{"formula": "tetragonal intermetallic TiV₃Mo₄Pd₄", "sg": "I4mm", "xc": "vdW-DF2", "remark": "doubtful: it includes the strain energy of another functional's geometry", "energy of mixing from VMoPd and TiMoPd in the P4/nmm structure [meV/atom]": -5.714}